First-principles data

| crystal | space group | system | functional | calculated bandgap energy [eV] |
|---|---|---|---|---|
| monoclinic In₃GeBi | P2₁/m, no. 11 | on the lattice of In3SnBi | HSE06 hybrid DFT | 0.00 |
| Ti2ZnGa | P4/mmm | +1.2% biaxial strain in the (001) plane | HSE06 hybrid DFT | 0.00 |
| trigonal Ti₂Sn₃S₂Se₈ | P3m1, no. 156 | - | rev-vdW-DF2 | 0.00 |
| monoclinic AgAu₃Sn | C2/c, no. 15 | - | HSE06 hybrid DFT | 0.00 |
| monoclinic Co₄Pd₃Ni₂ | C2/m, no. 12 | - | HSE06 hybrid DFT | 0.00 |
| monoclinic C₄H₉P₇ | P2₁/m, no. 11 | on the lattice of C4H9As7 | r2SCAN+D3(BJ) | 0.00 |
| monoclinic Ba₂LaAcO₄I₂ | Pm, no. 6 | Amm2 order with 53% unlike pairs | DFT (PBEsol) | 3.38 |
| tetragonal LaNiGa₃ | I4mm, no. 107 | - | PBEsol+DMFT | 0.00 |
| trigonal Ho₂CN₂O₂ | P3̄m1, no. 164 | - | r2SCAN meta-GGA | 2.29 |
| hexagonal ordered GaSe₀.₇₅S₀.₂₅ | P6₃mc, no. 186 | +2.4% uniaxial strain along [1-100], other dimensions held | DFT-LDA | 0.66 |
| ScIr2Ga | Fm-3m | - | DFT (PBEsol) | 0.00 |
| rhombohedral H₄MnBi₃NS₆ | R3, no. 146 | - | HISS | 2.45 |